{"formula": "Sn₂Ge₃SeTe₄(010)", "sg": "Imm2, orthorhombic", "case": "12.0 Å thick layer", "xc": "r2SCAN", "valence band maximum below the vacuum level [eV]": 3.85}
{"formula": "HfSn₂SiO₆", "sg": "R3, rhombohedral", "case": "2D sheet, 4-layer stack", "xc": "rVV10", "remark": "doubtful", "valence band maximum below the vacuum level [eV]": 4.61}